First-principles data

SOGGA run on hexagonal delafossite YCuO2, substitutional P impurity at the Cu site, site fraction 1/8 finished: net spin magnetic moment per cell = 2.001 μB, maximum site-projected spin moment = 0.562 μB
PBEsol+SOC run on chalcopyrite MgGeP2, substitutional Ni impurity at the Ge site, site fraction 1/8 (remark: doubtful) finished: net spin magnetic moment per cell = 0.166 μB, maximum site-projected spin moment = 0.052 μB, largest single-atom μ_orb (magnitude) = 0.003 μB
r²SCAN run on KHBrI [Pm], neutral K interstitial, 48-atom cell (remark: doubtful: the moment doesn't fit the electron count, so bands are partly filled on this k-mesh) finished: net spin magnetic moment per cell = 0.750 μB, maximum site-projected spin moment = 0.047 μB
r²SCAN run on CsNbP2O8 [C2/m, No. 12], substitutional N impurity at the O site (site 1 of 3), site fraction 1/24 finished: net spin magnetic moment per cell = 1 μB, maximum site-projected spin moment = 0.498 μB
LDA+U run on Mg2SiO4 [P-3m1, No. 164], substitutional Au impurity at the Si site, site fraction 1/6 finished: net spin magnetic moment per cell = 1 μB, maximum site-projected spin moment = 0.613 μB
r²SCAN run on Sc6ReO12 [R-3, No. 148], neutral O vacancy defect (4-fold site), supercell of 38 atoms finished: net spin magnetic moment per cell = 4 μB, maximum site-projected spin moment = 1.067 μB
GGA-PBEsol run on MnHgC4N4S4 [P1, No. 1], neutral N vacancy defect, supercell of 28 atoms (remark: doubtful: it relaxed to a cell whose proportions differ from the given one's by over 8%) finished: net spin magnetic moment per cell = 7 μB, maximum site-projected spin moment = 3.849 μB
BEEF-vdW run on Rb2NaCrCl6 [Fm-3m, No. 225], substitutional vanadium impurity at the Cr site, site fraction 1/4 finished: net spin magnetic moment per cell = 11 μB, maximum site-projected spin moment = 2.839 μB
r2SCAN+rVV10 run on Sc4NiIn3 [P4/mmm, No. 123], substitutional Ga impurity at the In site (site 1 of 2), site fraction 1/12 (remark: doubtful) finished: net spin magnetic moment per cell = 3.739 μB
r²SCAN run on ScCu4In3O8 [P2/m], neutral In vacancy (site 2 of 3), 32-atom cell finished: net spin magnetic moment per cell = 3 μB, maximum site-projected spin moment = 0.273 μB
GGA-PBEsol run on Co4Ga3Sn [R-3m], Al substituting for Sn, 1 in 4 (remark: doubtful) finished: net spin magnetic moment per cell = 6.032 μB
r²SCAN run on A15 V3Al, substitutional Ti impurity at the Al site, site fraction 1/8 (remark: doubtful) finished: net spin magnetic moment per cell = 11.73 μB
r2SCAN+rVV10 run on beta-MgMoO4, substitutional Ge impurity at the O site (site 2 of 5), site fraction 1/32 finished: net spin magnetic moment per cell = 2 μB
BLYP run on CaSnAs2O8 [C2/m, No. 12], neutral Ca vacancy defect, supercell of 48 atoms finished: net spin magnetic moment per cell = 2 μB, maximum site-projected spin moment = 0.495 μB
HSE06 run on Si2GeN4 [P2_1/m, No. 11], neutral N vacancy defect (site 2 of 4), supercell of 28 atoms (remark: doubtful) finished: net spin magnetic moment per cell = 0.000 μB, maximum site-projected spin moment = 0.000 μB
GGA-PBEsol run on gamma′-Co4N, substitutional Cl impurity at the N site, site fraction 1/8 (remark: doubtful) finished: net spin magnetic moment per cell = 49.44 μB
mTASK run on BaThP2O8 [C2/c], neutral P vacancy, 48-atom cell finished: net spin magnetic moment per cell = 0.999 μB, maximum site-projected spin moment = 0.408 μB
r²SCAN run on LaAlTa2O8 [Cm], neutral Ta vacancy (site 1 of 2), 24-atom cell finished: net spin magnetic moment per cell = 3 μB, maximum site-projected spin moment = 0.718 μB
TM run on NbAs2 [C2/m], Cr substituting for Nb, 16.7% Cr (remark: doubtful) finished: net spin magnetic moment per cell = 1 μB
LDA run on In4AlP2As3 [Cm], Hg substituting for In (site 2 of 4), 1 in 12 (remark: doubtful) finished: net spin magnetic moment per cell = 0.000 μB, maximum site-projected spin moment = 0.000 μB
GGA-PBEsol run on CuPN2 [I-42d, No. 122], substitutional Se impurity at the N site, site fraction 1/20 finished: net spin magnetic moment per cell = 0.926 μB, maximum site-projected spin moment = 0.170 μB
GGA-PBEsol run on Ba2V2O7 [C2/m, No. 12], substitutional Y impurity at the Ba site, 16.7% Y-doped finished: net spin magnetic moment per cell = 1 μB, maximum site-projected spin moment = 0.141 μB
BEEF-vdW run on CaGa4O7 [C2/c, No. 15], substitutional Ru impurity at the Ga site (site 2 of 2), site fraction 1/16 finished: net spin magnetic moment per cell = 1 μB
vdW-DF2 run on W2Mo2S3Te5 [P3m1], Sb substituting for S (site 3 of 3), 1 in 12 (remark: doubtful: the moment doesn't fit the electron count, so bands are partly filled on this k-mesh) finished: net spin magnetic moment per cell = 0.705 μB, maximum site-projected spin moment = 0.088 μB